First-principles data

tetragonal CdPt2Cr [P4/mmm, no. 123] by TASK -> DOS within ~0.4 eV of E_F 0.680 states/eV per atom, largest single-site spin moment (m_max) 3.551 μB
hexagonal NiY2Ge3 [P6/mmm, no. 191], (11-20) plane strained biaxially by +1.5% by r²SCAN -> DOS within ~0.4 eV of E_F 0.358 states/eV per atom, strain energy E_s 4.993 meV per atom, average of the two in-plane principal stresses (tension taken as positive) 2.782 GPa
In2AlAs3 [Cmcm], on the lattice of In2AlSb3 by HSE -> DOS within ~0.4 eV of E_F 0.382 states/eV per atom
Ag3Mn3VS8 [R-3m], +0.75% biaxial strain in the (0001) plane by BEEF-vdW -> DOS within ~0.4 eV of E_F 0.516 states/eV per atom, DOS spin polarization near E_F 31.40 %, largest single-site spin moment (m_max) 3.460 μB
TiW3S4Se4 [P3m1] by optB88-vdW -> DOS within ~0.4 eV of E_F 0.137 states/eV per atom
ZnTi2O4 [Cmcm] by mBEEF (remark: doubtful: the average over energy may be far from the value at the Fermi level itself, and can even change the other way) -> DOS within ~0.4 eV of E_F 0.423 states/eV per atom
orthorhombic Ga6ScY5La3 [F222, no. 22] by GGA-PBEsol -> DOS within ~0.4 eV of E_F 1.002 states/eV per atom
trigonal ordered SnS0.25Se1.5Te0.25 [P3m1, no. 156], under uniaxial strain of +4.5% in the [11-20] direction by r²SCAN -> DOS within ~0.4 eV of E_F 0.123 states/eV per atom
orthorhombic Cu2MgO3 [Pmmn, no. 59], strained +6.75% in shear between [001] and [010] by GGA-PBEsol -> DOS within ~0.4 eV of E_F 0.362 states/eV per atom, strain energy E_s 4.818 meV per atom, τ 2.318 GPa
rhombohedral Fe8Ta3Mg [R3m, no. 160] by r²SCAN -> DOS within ~0.4 eV of E_F 0.660 states/eV per atom, DOS spin polarization near E_F 8.41 %, largest single-site spin moment (m_max) 2.403 μB
trigonal In3AsSb2 [P-3m1, no. 164], under uniaxial strain of -1.6% in the [0001] direction by HSE -> DOS within ~0.4 eV of E_F 0.427 states/eV per atom
orthorhombic ordered Zr1.5Ti1.5CN2 [Pmm2, no. 25], +2.4% axial strain along [010] at fixed cross-section by r²SCAN -> DOS within ~0.4 eV of E_F 0.343 states/eV per atom, strain energy E_s 9.694 meV per atom, uniaxial stress σ (positive in tension) 11.25 GPa
monoclinic Ti3N2O [C2/m, no. 12], at the lattice parameters of Ti3C2O by GGA-PBEsol -> DOS within ~0.4 eV of E_F 0.455 states/eV per atom, Hill shear modulus 138.5 GPa, polycrystalline Young's modulus (Hill) 344.9 GPa, Poisson's ratio (Voigt–Reuss–Hill average) 0.245, longitudinal sound velocity v_l (polycrystalline) 8.792 km/s, S-wave velocity of the polycrystalline material 5.112 km/s
monoclinic Sn3WS6Se2 [Pm, no. 6] by MGGAC -> DOS within ~0.4 eV of E_F 0.178 states/eV per atom
TiW3Si2C6 [P3m1] by r2SCAN+rVV10 (remark: doubtful: the average over energy may be far from the value at the Fermi level itself, and can even change the other way) -> DOS within ~0.4 eV of E_F 0.372 states/eV per atom
tetragonal Co8Ru4W2AlNb [I4mm, no. 107] by r²SCAN -> DOS within ~0.4 eV of E_F 0.981 states/eV per atom
trigonal SnNbTiS6 [P-31c, no. 163], at the lattice parameters of HfNbSnS6 by r2SCAN+D3(BJ) (remark: doubtful: the average over energy may be far from the value at the Fermi level itself, and can even change the other way) -> DOS within ~0.4 eV of E_F 0.238 states/eV per atom
cubic CuCo4Se8 [F-43m, no. 216], (111) plane strained biaxially by -0.5% by LDA -> DOS within ~0.4 eV of E_F 0.632 states/eV per atom
NbS2 [P63/mmc], started as P63/mmc by HSE06+D3(BJ) -> DOS within ~0.4 eV of E_F 0.465 states/eV per atom, Hill shear modulus 51.53 GPa, polycrystalline Young's modulus (Hill) 122.0 GPa, elastic tensor component C11 210.0 GPa, elastic tensor component C12 54.92 GPa, elastic tensor component C13 10.88 GPa
trigonal W3TaSSe7 [P3m1, no. 156] by r2SCAN+rVV10 -> DOS within ~0.4 eV of E_F 0.198 states/eV per atom
CoAl6 [R-3m], spins ferromagnetic by GGA-PBEsol -> DOS within ~0.4 eV of E_F 0.479 states/eV per atom, DOS spin polarization near E_F -10.45 %, largest single-site spin moment (m_max) 0.538 μB
tetragonal AlNi5Re [P4/mmm, no. 123], at the lattice parameters of MnNi5Al by r²SCAN -> DOS within ~0.4 eV of E_F 0.877 states/eV per atom, Hill shear modulus 60.68 GPa, polycrystalline Young's modulus (Hill) 164.8 GPa, Poisson's ratio (Voigt–Reuss–Hill average) 0.358, longitudinal sound velocity v_l (polycrystalline) 5.249 km/s, S-wave velocity of the polycrystalline material 2.467 km/s
trigonal WTaSSe3 [P-3m1, no. 164], under an applied pressure of 8 GPa by HISS -> DOS within ~0.4 eV of E_F 0.266 states/eV per atom
triclinic Cr10WRe [P-1, no. 2], under biaxial strain of +3% in the (001) plane, other dimensions fixed by HSEsol -> DOS within ~0.4 eV of E_F 0.503 states/eV per atom, strain energy E_s 46.10 meV per atom, average of the two in-plane principal stresses (tension taken as positive) 19.73 GPa